Simulation summary

## Mn2GeSe5 (P-3)
r2SCAN+rVV10 results
Fermi-level density of states: 0.32 per eV per atom